According to HSE06 ΔSCF on r²SCAN+rVV10 geometries, a surface Zn atom (bonded to 3 O, and to Cl of the adsorbate; level with the adsorbate-free surface's top heavy atom) beside reacted BCl3 (split into BCl2 (on O and Zn) and Cl (on Zn)) on bare wurtzite ZnO(10-10) (coverage 0.75 per nm²) (remark: its lab check passed, but had no case like this; other products may be lower) has a Zn 2p3/2 CLS relative to the substrate component of 0.30 eV.